DFT (r2SCAN) gives Ga2MgSe4 in Cmcm, #63 a density of 5.471 g/cm³, a mean distance to the nearest neighbour of 2.548 Å, a lattice constant a of 3.788 Å, a lattice constant b of 12.47 Å, a lattice constant c of 12.33 Å and a mean distance from the Se site to its first shell of neighbours of 2.689 Å.
In experiments on CsN3 (I4/mcm), the density is 3.5 g/cm³ (approximate). hybrid DFT (HSE06) predicts that CsN3 in R-3m, #166 has a density of 2.578 g/cm³, a mean distance to the nearest neighbour of 1.688 Å, a lattice constant a of 4.793 Å, a lattice constant c of 17.00 Å and a mean distance from the Cs site to its 6 nearest neighbours of 3.225 Å.
DFT (r2SCAN) predicts that CdSr2O2Br2 in C2/m, #12 has a density of 4.896 g/cm³, a mean distance to the nearest neighbour of 2.455 Å, a lattice constant b of 4.031 Å, a lattice constant c of 7.827 Å and a β of the conventional cell of 122.5 °.
DFT (r2SCAN) gives pyrochlore V2Lu2O7 (-1.2% uniaxial strain parallel to [110]) a density of 7.756 g/cm³, a mean distance to the nearest neighbour of 1.980 Å, a shortest distance from V to its first shell of neighbours of 1.909 Å, a longest distance from V to its first shell of neighbours of 1.941 Å and a mean transverse strain of 0.389 %.
When GaTe (monoclinic, C2/m) is measured, the density is 5.44 g/cm³. HSE06+D3 gives GaTe in R-3m a density of 5.290 g/cm³, a mean distance to the nearest neighbour of 2.553 Å, a lattice constant a of 4.089 Å, a lattice constant c of 25.66 Å and a mean distance from the Te site to its 3 nearest neighbours of 2.669 Å.
hybrid DFT (HSE06) predicts that Sn2ZnBeP2As2 in P1, #1 has a density of 4.848 g/cm³, a mean distance to the nearest neighbour of 2.324 Å, a lattice constant a of 5.626 Å, a lattice constant b of 5.627 Å, a lattice constant c of 6.912 Å and a mean distance from the Sn site to its 4 nearest neighbours of 2.565 Å.
DFT (r2SCAN) gives Cu4SnPbTe6 in Cm a density of 6.369 g/cm³, a mean distance to the nearest neighbour of 2.614 Å, a lattice constant a of 7.513 Å, a lattice constant b of 13.14 Å, a lattice constant c of 7.508 Å and a β of the conventional cell of 108.7 °.
DFT (r2SCAN) gives Sc2BiLaO6 in Imm2, #44 a density of 6.677 g/cm³, a mean distance to the nearest neighbour of 2.128 Å, a lattice constant a of 5.695 Å, a lattice constant b of 8.069 Å, a lattice constant c of 5.778 Å and a mean distance from the Sc site to its 6 nearest neighbours of 2.099 Å.
DFT (r2SCAN) gives ZnW2Si3 in P4mm, #99 a density of 10.35 g/cm³, a mean distance to the nearest neighbour of 2.592 Å, a lattice constant a of 3.194 Å, a lattice constant c of 8.137 Å and a mean distance from the Zn site to its 10 nearest neighbours of 2.684 Å.
DFT (r2SCAN) predicts that Al6CuRu in Cmmm, #65 has a density of 4.567 g/cm³, a mean distance to the nearest neighbour of 2.608 Å, a lattice constant a of 5.461 Å, a lattice constant b of 15.16 Å, a lattice constant c of 2.867 Å and a mean distance from the Ru site to its 12 nearest neighbours of 2.642 Å.
DFT (PBEsol) gives TiCoCuAl in Pmmm a density of 6.468 g/cm³, a mean distance to the nearest neighbour of 2.496 Å, a lattice constant a of 2.959 Å, a lattice constant b of 4.021 Å, a lattice constant c of 4.258 Å and a mean distance from the Cu site to its 14 nearest neighbours of 2.713 Å.
DFT (r2SCAN) gives CuMnCo2Sc2Ge4 in C222, #21 a density of 6.602 g/cm³, a mean distance to the nearest neighbour of 2.499 Å, a lattice constant a of 5.450 Å, a lattice constant b of 10.44 Å, a lattice constant c of 5.451 Å and a mean distance from the Cu site to its 4 nearest neighbours of 2.376 Å.